Calculated properties

When the reaction Ru(acac)2(CO)2* → Ru(CH3C(O)CC(CH3)O)(acac)(CO)2* + H* on Al-terminated RuAl(100) precovered with 22.3 Ru per nm² (1.61 nm² cell, acac: acetylacetonate) is calculated with harmonic transition-state theory on r²SCAN+rVV10//rev-vdW-DF2 (remark: the same calculation in rev-vdW-DF2 missed its lab check on clean surfaces' barriers; may include the slab's own magnetism; the program warned about an electronic state; the search may have missed a lower arrangement of the layer; may be too fast, as any rise to the separated fragments isn't counted), the log10 k_fwd (s⁻¹) at 200 °C is 5.9, the log10 k_fwd (s⁻¹) at 300 °C is 7.2 and the log10 k_fwd (s⁻¹) at 400 °C is 8.2.